{"compound": "BaPbZrHfO₆", "space_group": "#99", "system": "at p = 5 GPa", "method": "r2SCAN", "remark": "doubtful", "electron effective mass [electron masses]": 0.82}
{"compound": "SnSi₂S₆", "space_group": "#5", "method": "mBJ", "electron effective mass [electron masses]": 0.67}
{"compound": "TiS₃", "space_group": "#11", "system": "(001) in-plane biaxial strain of +1.5%", "method": "GFN1-xTB (tight binding)", "remark": "doubtful", "electron effective mass [electron masses]": 1.08}
{"compound": "ScPS₄", "space_group": "#82", "method": "LDA", "electron effective mass [electron masses]": 1.46}